| Compound | Space group | Functional | Refractive index at 589 nm (at 17° from c) | Refractive index at 589 nm (along b) | Refractive index at 589 nm (at 52° from a) |
|---|---|---|---|---|---|
| monoclinic O₆RhSnSr₂ | P2₁/c | r²SCAN shifted to the HSE06 gap | 0.79 | 1.15 | 3.60 |